{"formula": "Ca2O6ScTa", "sg": "P2_1/m, monoclinic", "case": "(10-1) slab, terminated by CaO2 over Ca", "xc": "r²SCAN", "surface formation energy [J/m^2]": 1.15}
{"formula": "Sr2WO5", "sg": "Pnma", "case": "(101) surface, ending in 2 O over Sr", "xc": "r²SCAN", "surface formation energy [J/m^2]": 0.62}
{"formula": "C5Ti6", "sg": "C2/m, monoclinic", "case": "(001) slab, terminated by half a plane of C over 3 Ti", "xc": "r²SCAN", "surface formation energy [J/m^2]": 3.28}
{"formula": "ullmannite (NiSSb)", "case": "(210) slab, terminated by 2 S over Ni", "xc": "r²SCAN", "surface formation energy [J/m^2]": 0.69}
{"formula": "Ba2O10P2U", "sg": "P-1, triclinic", "case": "(001) slab, terminated by P over O", "xc": "r²SCAN", "surface formation energy [J/m^2]": 0.72}
{"formula": "Ba2F8Ru", "sg": "C2/m, monoclinic", "case": "(010) slab, terminated by 2 F over Ba2RuF4", "xc": "r²SCAN", "surface formation energy [J/m^2]": 0.23}
{"formula": "bonshtedtite (CFeNa3O7P)", "case": "(010) slab, terminated by half a plane of Na over O", "xc": "r2SCAN+U", "surface formation energy [J/m^2]": 0.47}
{"formula": "CuCo2S4", "sg": "Fd-3m", "case": "(100) surface, ending in half a plane of Cu over 2 S", "xc": "r²SCAN", "surface formation energy [J/m^2]": 0.88}